Computed values

formula, system, functional, remark, result
H2_ads on molybdenum (321), -, detailed balance with unit sticking on RPBE//rev-vdW-DF2, the same calculation in rev-vdW-DF2 missed its lab check on binding energies, log₁₀ of the desorption rate coefficient in s⁻¹ at 200 °C 12.1; log₁₀ of the desorption rate coefficient in s⁻¹ at 300 °C 12.5; log₁₀ of the desorption rate coefficient in s⁻¹ at 400 °C 12.8
isolated neutral Rb–I atom pair, "lowest state identified, atoms colliding head-on, vs. initial relative kinetic energy", scalar-relativistic PBE0, not checked against measurements, distance of closest approach r0 at E = 1000 eV 0.698 Å; distance of closest approach r0 at E = 3000 eV 0.4897 Å
"H-covered RuAl(110) at a coverage of 8.0 H atoms/nm², starting from the clean surface", "reaction H(g) → H(surface), 1.00 nm² slab cell", RPBE//r2SCAN+rVV10, r2SCAN+rVV10 missed its lab check; r2SCAN+rVV10's magnetism here may be an artefact, average reaction energy from zero to this coverage -2.87 eV
gas-phase DEA channel TaCl4(NSi2H6) + e⁻ → TaCl4⁻ + NSi2H6, -, B2GP-PLYP-D3(BJ)//ωB97X-D3(BJ), not checked against measurements; a ground state's spin is unsure, thermochemical threshold at 0 K 2.49 eV